DFT results

We ran PBEsol ΔSCF on r2SCAN+rVV10 geometries on a Si atom (bonded to 2 H and 2 I, and to Al of the surface) of intact adsorbed SiH2I2 on clean Al(111) (coverage = 0.91/nm2) (remark: not checked against measurements) and found that its work-function-corrected Si 2p3/2 BE shift (adsorbate-free surface Φ added) relative to Si coordinated by 2 H and 2 I in gas-phase SiH2I2 is -3.82 eV.

We ran PBE0-D3(BJ) on r2SCAN+rVV10 geometries on the reaction Si-O + H2 → Si-H + H-O of one molecule with one Si-O bond in non-crystalline ZrSiO4 (at one 1.67 Å bond selected for low product energy, attacked Si coordinated by 4 O, leaving O by 1 Si and 2 Zr, its other bonds at 98° and 105° to the breaking bond) (remark: not checked against measurements; a learned potential made the glass; the search is unsure in glasses with a metal) and found that its ΔE(free molecule + empty glass → pre-reaction complex) is -0.11 eV.

When an O atom (bonded to 1 In and 3 Zn; 2.86 Å from the defect) at interstitial H (charge -1; as H on metal; nearest metals Zn at 1.5 Å, Zn at 1.8 Å, Zn at 2.1 Å, Zn at 2.7 Å and Zn at 3.1 Å) in amorphous In-Zn oxide (In:Zn = 1:3) is calculated with DFT-r2SCAN (remark: such values missed their lab check; a learned potential made the glass; usually not the lowest form at this charge), the ¹⁷O QCC (C_Q) is -2.02 MHz and the EFG tensor asymmetry is 0.86.

When the aqueous cleavage of the Si-N bond of SiF2-NH in the ring SiF2NH(SiH2NH)3 (a cluster model of silicon nitride) by OH⁻ (3 further explicit waters, etchant at 1 mol/L, associative path) is calculated with PBE0-D3(BJ)/SMD//B3LYP-D4 (remark: this method missed its lab check), the product-complex free energy at 25 °C, referenced to the free reactants is -60.5 kJ mol⁻¹.

We ran RPBE on TiAl [P4/mmm, No. 123] (L1₀ structure, [101] tensile loading, all other stress components relaxed) (remark: not checked against measurements) and found that its critical engineering strain εc at peak tensile stress is 13.6 %.

We ran LAK on r2SCAN geometries on InSb (F-43m) with C replacing 1.56% of the In atoms (2.3×10²⁰ cm⁻³) (periodically repeated neutral impurity, at the pure host's r2SCAN+rVV10 lattice constants, SOC not included) (remark: not checked against measurements; one dopant per cell can't show mixed charge states) and found that its no. of free carriers per dopant (host conduction or valence band) is 0.00.

When an O atom (neighbours Zn at 1.94 Å (which has 4 O), Zn at 1.96 Å (4 O), Zn at 2.12 Å (4 O), Zn at 2.12 Å (4 O)) in amorphous Ga-Zn-O with Ga:Zn = 1:2 (defect-free, melt-quenched sample 1, broadened by 1 eV, energy scale aligned to the experimental peak of ZnO) is calculated with r2SCAN with half a core hole (remark: not checked against measurements; a learned potential made the glass), the O K-edge XAS peak cross-section (1st of 3 peaks) is 1.17 Mb, the O K-edge absorption cross section at the 2nd of 3 peaks is 0.91 Mb and the σ_abs at the 3rd of 3 O K-edge peaks is 0.54 Mb.

When a free-standing (010) film of 6 cation layers cut from polar orthorhombic (Pca21) Hf0.5Zr0.5O2 (polar axis c, Hf and Zr in alternate planes, 2×1 cell, bare, doped with 1 Ti for Hf per 53 Å² cell, dopants in the middle layers) is calculated with r2SCAN+rVV10 (remark: not checked against measurements), the energy of solution of rutile TiO2 with formation of monoclinic HfO2 is 0.029 eV per Ti and the absolute change in vacuum-level offset upon doping is 0.20 eV.

We ran B3LYP-D4/C-PCM on TS3 for Ge-Si bond rupture by H2O with NH3 assistance in GeH(OH)2-SiH3, a cluster representing SiGe, in water (3 further explicit waters, etchant at 1 mol/L, associative path; at this point: H transfer) and found that its d(Ge–Si) for the bond to the leaving group is 4.169 Å and its imaginary-mode frequency νi (magnitude) is 1133 1/cm.

We ran HISS + one-dimensional multiphonon theory with HSE06 coupling on the complex formed by an In vacancy and In-site Mo (V_In–Mo_In) in c-In2O3 (on In bonded to 6 O at 2.18 Å on average and In bonded to 6 O at 2.19 Å on average, magnetization 1 μB per cell at charge +1 and 0 μB per cell at charge 0) (remark: one charge is never the lowest (negative U); other routes probably dominate; such values missed their lab check badly, and real capture can be far faster) and found that its electron capture cross section by direct multiphonon emission at 300 K for the defect in charge state +1 is 4e-15 cm².

We ran DFT-HSE06 on an O vacancy (charge +1; the missing O was bonded to 3 In and 1 Ga; nearest metals In at 1.9 Å, In at 2.3 Å, In at 2.5 Å, Ga at 2.8 Å and In at 3.8 Å) in a-InGaZnO (In:Ga:Zn = 3:2:1) (remark: not checked against measurements; a learned potential made the glass; it may ionize in a larger cell) and found that its energy with respect to the mean of the two adjacent charge states (positive means this state is never stable) is 1.01 eV.

We ran r2SCAN+rVV10 on a C atom (bonded to 3 H and C; one of 2 alike) of intact adsorbed Ru(EtCp)2 on clean Cu(100) (coverage = 0.99/nm2) (remark: partly dissociated, with a bond stretched by over 18%) and found that its C–H bond length is 1.09 Å, its carbon–carbon bond length is 1.52 Å and its z coordinate relative to the highest non-hydrogen atom of the slab without adsorbate is 3.5 Å.

When I on Se's site in zinc-blende ZnSe [F-43m] is calculated with DFT-r2SCAN, the net atomic charge of I from Bader analysis, defect charge state +1 is -0.42 e.

We ran ωB97M-V/SMD//B3LYP-D4 on HO2⁻-mediated Si–H bond oxidation of the Si model cluster SiH(SiH3)2–H in water (with 6 extra water molecules treated explicitly, 1 mol L⁻¹ etchant, oxidation via a multistep mechanism) (remark: this method missed its lab check; the change with temperature is unreliable) and found that its largest free energy barrier at 80 °C measured from the reactants or any preceding minimum is 96.3 kJ mol⁻¹ and its log10(k_Eyring/s⁻¹) per bond at 80 °C with 1 mol/L etchant is -1.4.

We ran r2SCAN+rVV10 + transition-state theory with a kT/h prefactor on a regular Hf-O bond near the interface of HfO2/nitrided SiO2 on Si(001) (1.1 Å into the amorphous SiO2 from interface 2, the first interface of SiO2 with HfO2, total charge 0, reaction: Hf-O + HF → Hf-F + H-O) (remark: one path at one site in one model; may include a change elsewhere in the stack; not checked against measurements) and found that its common logarithm of the forward rate coefficient in s⁻¹, with zero-point correction, at 125 °C is -8.5 and its common logarithm of the forward rate coefficient in s⁻¹, with zero-point correction, at 400 °C is 0.4.

We ran DFT-r2SCAN on the complex formed by Si-site Ti and Si-site C (Ti_Si–C_Si) in beta-Si3N4 (charge 0, atom: N with 1 C at 1.47 Å, 1 Si at 1.75 Å and 1 Ti at 1.92 Å, 1.5 Å from the defect) and found that its ground-state Bader charge of N is -1.60 e and its Δq_Bader(N) relative to the pristine bulk is 0.71 e.

When a C atom (bonded to H, C and Co, and to 2 Rh of the surface) of intact adsorbed dicobalt hexacarbonyl tert-butylacetylene on clean Rh(111) (coverage = 1.01/nm2) is calculated with RPBE ΔSCF on r2SCAN+rVV10 geometries (remark: not checked against measurements; partly dissociated, with a bond stretched by over 18%; at best metastable, as a reacted form is lower), the core-level C 1s binding-energy shift (relative to C bonded to H, C and 2 Co in gaseous CCTBA, after adding the adsorbate-free surface's work function) is -1.07 eV.

We ran r2SCAN molecular dynamics on the recoil ejection of N from the surface of GaN(0001), with three Cl for every four top Ga atoms (kick along the outward normal to the N atom, which has 4 N-Ga bonds to the surface and lies 2.76 Å below the highest atom, 1.05 nm² cell at 0 K) (remark: not checked against measurements; it probably has to squeeze past another atom; from the kinematics of one elastic head-on hit from behind, so not a sputtering threshold) and found that its minimum He projectile energy E_min for the threshold recoil is 17.5 eV, its minimum Ne projectile energy E_min for the threshold recoil is 12.5 eV, its minimum Ar projectile energy E_min for the threshold recoil is 15.8 eV, its minimum Kr projectile energy E_min for the threshold recoil is 24.7 eV, its minimum Xe projectile energy E_min for the threshold recoil is 34.8 eV and its electron energy at which the maximum energy transfer T_max equals the threshold recoil energy is 72.2 keV.

We ran DFT-r2SCAN on In in an interstitial position (In_i) in α-quartz GeO2 [P3_121, No. 152] (lowest-energy state along the hop path) (remark: a rival form or path lies close; not checked against measurements) and found that its V_rel (q = +3, EF = VBM) is 6.0 Å3 and its Ω_rel for q = +3 with EF at the conduction-band minimum is 26.0 Å3.

When the complex formed by Hf-site Mg and O-site C (Mg_Hf–C_O) in monoclinic HfO2 (charge -2, on the O site with 3 Hf at 2.04 to 2.14 Å, atom: C with 1 O at 1.59 Å and 3 Hf at 2.15 to 2.33 Å, part of the defect) is calculated with PBEsol ΔSCF on r2SCAN geometries (remark: such values missed their lab check), the ΔEB(C 1s) relative to C_i (q = +4) is -9.51 eV.

We ran r2SCAN+rVV10//rev-vdW-DF2 on the reaction Al(Me-amd)(C2H5)2* → Al(Me-amd)(C2H5)* + C2H5* on Al-terminated Ni2Al3(10-11) (Me-amd: N,N'-dimethylacetamidinate) (remark: the same calculation in rev-vdW-DF2 missed its lab check; further bonds break past the saddle) and found that its barrier height from the adsorbed reactant to the transition state is 0.75 eV and its apparent activation barrier, referenced to the gas-phase reactant is -1.70 eV.

When an isolated slab with 6 metal-atom layers built from bulk ferroelectric Pca21 Hf0.5Zr0.5O2 in the (001) orientation (c-axis polarization, Hf and Zr occupying alternate planes, 1×2 lateral cell, adsorbed F⁻ on the positive face and F on O sites on the negative face, each at a coverage of 1 per 53 Å²) is calculated with HSE06 on r2SCAN+rVV10 geometries (remark: not checked against measurements; includes the effect of the field from its faces' net charge; rough, as the bare film leaves this phase), the reaction energy ΔEr of the bare film with HF, releasing H2O, per pair of charges placed on the faces (negative if exothermic) is -0.078 eV.

When K on Zn's site in Zn2SnO4 [P4122] (on the 4c site with 4 O neighbours at a mean 1.99 Å, with the pure elements as reservoirs) is calculated with rev-vdW-DF2 with HSE06 band edges (remark: not converged with the cell's size; not checked against measurements), the ΔHf (EF = E_VBM + Eg/2) is 2.39 eV and the stable charge state q at midgap EF is -1 e.

We ran PBE0-D3(BJ)/SMD//B3LYP-D4 with 12 explicit outer waters on the reaction of [Ru(OH)4(H2O)2] with C2H2O4 in water to give [RuO(C2O4)(H2O)3] and 2 H2O (ligand, in any protonation state: oxalate) (remark: not checked against measurements, and ωB97M-V/SMD's mean absolute error on binding constants is 2.5 log units) and found that its log K at 25 °C is 9.0.

When anatase TiO2 with 1 Bi for Ti and 1 Ta for Ti in 16 formula units (lowest arrangement found, stress-free, space group P1, the ideal anatase cell's axes a ≤ b) is calculated with r2SCAN+rVV10 (remark: not checked against measurements), the lattice constant a is 3.783 Å, the lattice constant b is 3.812 Å, the unit-cell edge length c is 9.893 Å, the V/Z is 35.67 Å3 and the greatest deviation of any interaxial angle from 90° is 0.3 degrees.

We ran PBE0-D3(BJ)//ωB97X-D3(BJ) on the gas-phase dissociation PMe2(NEtMe) → PMe(NEtMe) + CH3 (remark: not checked against measurements) and found that its D_0 is 2.86 eV.

When Fe on Al's site in Ga7AlAs8 [F-43m] (an ordered alloy, with the pure elements as reservoirs) is calculated with DFT-HSE06 (remark: a hybrid suits this metal reservoir poorly; not checked against measurements), the ΔHf (EF = E_VBM + Eg/2) is 1.32 eV, the stable charge state q at midgap EF is -1 e, the E_form at the VBM (q = 0) is 1.66 eV and the E_form at the VBM (q = -1) is 2.06 eV.

We ran HSE06 on r2SCAN geometries on an O atom (bonded to 1 Ga and 2 Zn; 3.35 Å from the defect) at an O vacancy holding one H (charge +1; as H on metal; the missing O was bonded to 4 Zn; nearest metals Zn at 2.0 Å, Zn at 2.0 Å, Zn at 2.9 Å, Zn at 2.9 Å and Zn at 3.3 Å) in a-InGaZnO (In:Ga:Zn = 1:3:6) (remark: such values missed their lab check; a learned potential made the glass; the sign means little, as η is near 1) and found that its ¹⁷O QCC (C_Q) is 2.63 MHz.

We ran DFT-HSE06 on an added Si atom (bonded to 3 As at 2.37 to 2.42 Å; 1.0 Å into the In0.5Ga0.5As from the interface) at a Ga dangling bond (backed by three As) with Si in place of the Ga (charge +1; spin moment 1 μB; 1.0 Å into the In0.5Ga0.5As from the interface) in a stack of Al2O3/In0.5Ga0.5As(110) interface (remark: one small model of the interface; the alloy is an ordered stand-in) and found that its net charge on Si from ground-state IAO population analysis is 0.20 e.

When an unsupported 0.65-nm-thick nanosheet with (11-20) faces, made of MoP [P-6m2, No. 187] (4 atomic layers thick, top surface covered by an ordered oxygen overlayer at 5.6 atoms nm⁻²) is calculated with DFT-r2SCAN (remark: not checked against measurements; magnetic here, unlike the bulk, perhaps spuriously), the adsorption energy per O atom relative to ½ O2 (negative = bound, no ZPE) is -3.37 eV.

When Hf on Si's site near the interface of pseudomorphic Si0.75Ge0.25 on Si(001) (2.1 Å deep in Si0.75Ge0.25, measured from interface 1, 4-fold coordinated by Si) is calculated with HISS (remark: one site in one model; shallow levels aren't counted), the charge state with the lowest formation energy at every Fermi level in the Si0.75Ge0.25 gap is 0.00 e.

When the complex formed by Ga-site Zn and P-site N (Zn_Ga–N_P) in cubic GaP (q = -1, C3v) is calculated with HSE06 at r2SCAN's lattice, the ⟨d(N–Ga)⟩ (defect N, 3 neighbors, 64-site cell, 1 k-point) is 2.008 Å.